Computed values

Within PBEsol+SOC, iridium at the tantalum position (Ir$_{\mathrm{Ta}}$) in M-YTaO$_4$ (C2/c) (site fraction 1/4) (remark: doubtful: the moment doesn't fit the electron count, so bands are partly filled on this k-mesh) is found to have a net spin moment of the cell of 1.08 μB, a largest spin moment on one atom of 0.570 μB and a largest orbital moment on one atom, in size of 0.148 μB.
Rhodium at the magnesium position (Rh$_{\mathrm{Mg}}$) in wurtzite MgTe (P6$_3$mc) (site fraction 1/18) was studied in WC, where its net spin moment of the cell equals 3 μB and its largest spin moment on one atom equals 1.827 μB.
Within HSE06, manganese at the iron position (Mn$_{\mathrm{Fe}}$) in Fe$_3$Te$_8$ (R$\bar{3}$) (site fraction 1/9) is found to have a net spin moment of the cell of 14.95 μB and a largest spin moment on one atom of 4.357 μB.
Within LDA, Ti substituting for Zn in spinel ZnGa2O4 (Fd-3m) (25% Ti) (remark: doubtful: the moment doesn't fit the electron count, so bands are partly filled on this k-mesh) is found to have a net spin moment of the cell of 1.533 μB and a largest spin moment on one atom of 0.959 μB.
Hafnium at the lead position (Hf$_{\mathrm{Pb}}$) in altaite (PbTe) (site fraction 1/16) was studied in r2SCAN (remark: doubtful: the moment doesn't fit the electron count, so bands are partly filled on this k-mesh), where its net spin moment of the cell equals 0.820 μB and its largest spin moment on one atom equals 0.130 μB.
A neutral Ba vacancy (8-fold site) in Ba3CrO5 (I4/mcm) (36-atom cell) was studied in r2SCAN+rVV10, where its net spin moment of the cell equals 6 μB and its largest spin moment on one atom equals 1.351 μB.
A neutral platinum-site vacancy (V$_{\mathrm{Pt}}$) in CaCl2-type PtO$_2$ (24 atoms per supercell) was studied in LDA (remark: doubtful: the moment doesn't fit the electron count, so bands are partly filled on this k-mesh), where its net spin moment of the cell equals 2.401 μB and its largest spin moment on one atom equals 0.249 μB.
Within rVV10, a neutral bromine-site vacancy (V$_{\mathrm{Br}}$) (next to 1 Cu) in CuZrBr$_6$ (C2) (32 atoms per supercell) is found to have a net spin moment of the cell of 3 μB and a largest spin moment on one atom of 0.404 μB.